Calculated properties

## HfO2:Pr (Pca2₁, 18.8% cation-site substitution, 4.69% of O sites vacant for charge balance), σ = 0, single SQS configuration, Hf26Pr6O61
r²SCAN results
remark: not checked against measurements; the polar phase is strongly distorted
Hill-averaged bulk modulus: 197 GPa
G_VRH: 89 GPa